We ran B2GP-PLYP-D3(BJ)//ωB97X-D3(BJ) on dissociative electron capture by gaseous SO(OH)₂ to form the SO(OH)⁻ anion and neutral OH (parent molecule: sulfurous acid) (remark: not checked against measurements) and found that its thermochemical threshold energy at 0 K is 2.05 eV. We ran r2SCAN-D4//ωB97X-D3(BJ) on the gas-phase electron-impact dissociative ionization e + Rh(C₂H₄)₂ → Rh(C₂H₄)⁺ + C₂H₄ + 2e (remark: not checked against measurements) and found that its thermochemical threshold energy at 0 K is 8.82 eV. We ran ωB97M-V//ωB97X-D3(BJ) on the gas-phase dissociative ionization e⁻ + SFCl → SCl + F⁺ + 2 e⁻ (remark: not checked against measurements) and found that its thermochemical threshold energy at 0 K is 21.02 eV. When the gas-phase dissociative ionization e⁻ + SnH3(tBu) → SnH3 + tBu⁺ + 2 e⁻ is calculated with CCSD(T)//ωB97X-D3(BJ) (remark: not checked against measurements), the thermochemical threshold energy at 0 K is 9.40 eV. When the process FeOBr(g) + e⁻ → FeO(g) + Br⁺(g) + 2e⁻ is calculated with PBE0-D3(BJ)//ωB97X-D3(BJ) (remark: not checked against measurements), the thermochemical threshold energy at 0 K is 15.19 eV. We ran B2GP-PLYP-D3(BJ)//ωB97X-D3(BJ) on the gas-phase dissociative ionization e⁻ + AsH(tBu) → As(tBu)⁺ (rearranged) + H + 2 e⁻ (remark: not checked against measurements) and found that its thermochemical threshold energy at 0 K is 10.66 eV. We ran ωB97M-V//ωB97X-D3(BJ) on electron-impact ion-pair formation from gas-phase CHCl₂Br giving CHClBr⁺ and Cl⁻ (remark: not checked against measurements) and found that its thermochemical threshold energy at 0 K is 7.72 eV. When the gas-phase dissociative electron attachment e⁻ + AuBr2 → AuBr⁻ + Br is calculated with CCSD(T)//ωB97X-D3(BJ) (remark: not checked against measurements), the thermochemical threshold energy at 0 K is -0.11 eV. When the gas-phase dissociative ionization e⁻ + C2H5 → C2H4 + H⁺ + 2 e⁻ (parent molecule: ethyl radical) is calculated with B2GP-PLYP-D3(BJ)//ωB97X-D3(BJ) (remark: not checked against measurements), the thermochemical threshold energy at 0 K is 15.10 eV. We ran PBE0-D3(BJ)//ωB97X-D3(BJ) on the CH₂CFCF₂⁻ + F fragmentation pathway of electron attachment to an isolated CF₃CF=CH₂ molecule (parent molecule: 2,3,3,3-tetrafluoropropene) (remark: not checked against measurements) and found that its thermochemical threshold energy at 0 K is 3.83 eV. When the gas-phase dissociative ionization e⁻ + GeCl3(OSiMe3) → GeCl3⁺ + OSiMe3 + 2 e⁻ is calculated with r2SCAN-D4//ωB97X-D3(BJ) (remark: not checked against measurements), the thermochemical threshold energy at 0 K is 12.74 eV. We ran B2GP-PLYP-D3(BJ)//ωB97X-D3(BJ) on the gas-phase dissociative ionization e⁻ + ZnCl2(NMe3) → ZnCl2 + NMe3⁺ + 2 e⁻ (remark: not checked against measurements) and found that its thermochemical threshold energy at 0 K is 8.84 eV.